Compound; Space group; Functional; Calculated band gap with spin-orbit coupling [eV]
Sn2SbO6; P42/mnm; HSE06 hybrid DFT; 0.00